With a learned potential, which relaxed it where DFT didn't, we obtain for Cu5Mg2O8 (space group Immm) a MLIP-optimized volume of 12.34 A^3/atom, a ΔE_f (MLIP-only relaxation) of -1.180 eV per atom and an E_hull (ML potential only, no DFT relaxation) of 165 meV/atom.
Calculations on CaNiBi (space group P4/nmm) with the learned potential PET-OMATPES, at its own relaxed structure and not DFT's yield a MLIP-optimized volume of 23.54 A^3/atom, a ΔE_f (MLIP-only relaxation) of -0.463 eV per atom and an E_hull (ML potential only, no DFT relaxation) of 139 meV/atom.
With the learned potential PET-OMATPES, at its own relaxed structure and not DFT's, we obtain for EuSO3 (space group P2_1/m) a MLIP-optimized volume of 13.65 A^3/atom, a ΔE_f (MLIP-only relaxation) of -2.288 eV per atom and an E_hull (ML potential only, no DFT relaxation) of 84 meV/atom.
With a learned potential, which relaxed it where DFT didn't, we obtain for Ni2Si (space group P6_422) a MLIP-optimized volume of 10.71 A^3/atom, a ΔE_f (MLIP-only relaxation) of -0.405 eV per atom and an E_hull (ML potential only, no DFT relaxation) of 146 meV/atom.
With a learned potential, which relaxed it where DFT didn't, we obtain for Cs3Mn2O5 (space group I2_13) a MLIP-optimized volume of 20.85 A^3/atom, a ΔE_f (MLIP-only relaxation) of -1.651 eV per atom and an E_hull (ML potential only, no DFT relaxation) of 246 meV/atom.
With a learned potential, which relaxed it where DFT didn't, we obtain for NaLiP2O6 (space group P1) a MLIP-optimized volume of 12.70 A^3/atom, a ΔE_f (MLIP-only relaxation) of -2.510 eV per atom and an E_hull (ML potential only, no DFT relaxation) of 50 meV/atom.
Calculations on K3TaSe4 (space group Pnma) with the learned potential PET-MAD, at its own relaxed structure and not DFT's yield a MLIP-optimized volume of 32.81 A^3/atom, a ΔE_f (MLIP-only relaxation) of -1.361 eV per atom and an E_hull (ML potential only, no DFT relaxation) of -174 meV/atom.
Calculations on B2H2S3 (space group P1) with a learned potential, which relaxed it where DFT didn't yield a MLIP-optimized volume of 17.34 A^3/atom, a ΔE_f (MLIP-only relaxation) of -0.354 eV per atom and an E_hull (ML potential only, no DFT relaxation) of 74 meV/atom.